First-principles data

Co substituting for Ru at the coincidence interface of RuAl(110) with Ta-terminated WC-type TaN(0001), one impurity atom per 1.51 nm², near-coincidence match of 6:10 surface cells, in-plane rotation 24.7°, misfit accommodated by straining TaN 1.6% and -0.5% | RPBE (remark: not checked against measurements; an idealized interface, with no sites tried inside the TaN) | segregation energy at the most stable site, relative to a substitutional site in bulk RuAl (negative = favorable segregation) -0.03 eV
Ru-site Co at the commensurate RuAl(110)/TiN(111) heterointerface, Ti-terminated on the TiN side, substituting on the most compressed Ru site, one solute atom per 1.64 nm², matched at 13:21 surface cells, rotated by 11.3°, TiN strained by 1.7% and -1.2% | DFT-r2SCAN (remark: not checked against measurements; an idealized interface, with no sites tried inside the TiN) | bulk-to-segregation-site energy difference for the solute, substitutional in bulk RuAl as reference (negative = exothermic segregation) -0.08 eV
Al_Ru substitutional defect at the coincidence interface between RuAl(110) and O-terminated SiO₂(0001) (α-quartz), antisite on the most open Ru site, 1.26 nm² per antisite atom, 10:6 surface-cell match, 0° rotation, SiO₂ strain 1.1% and -1% | DFT-r2SCAN (remark: not checked against measurements; an idealized interface, with no sites tried inside the SiO2; the partner has distorted; the host has moments that may be an artifact; the interface was relaxed in a higher electronic state) | bulk-to-segregation-site energy difference for the solute, substitutional in bulk RuAl as reference (negative = exothermic segregation) -2.06 eV
P on a Ru site at the Σ7 (321)[1̄11] symmetric tilt grain boundary of CsCl-structured RuAl, Ru substitutional site, 1.3 Å off the boundary plane, 1 solute/1.00 nm² | DFT-r2SCAN (remark: not checked against measurements; the solute relaxes over 1 Å off that site) | bulk-to-segregation-site energy difference for the solute, substitutional in bulk RuAl as reference (negative = exothermic segregation) -1.01 eV
Cu-for-Al substitution at the CSL interface of RuAl(110) and 3C-SiC(111) (Si-terminated), substitution at the most open Al site, coverage one solute per 1.64 nm², 13 and 20 surface cells matched, relative rotation 16.1°, SiC strained 0.8% and -1.3% | DFT-r2SCAN (remark: not checked against measurements; an idealized interface, with no sites tried inside the SiC; the host has moments that may be an artifact) | bulk-to-segregation-site energy difference for the solute, substitutional in bulk RuAl as reference (negative = exothermic segregation) -0.46 eV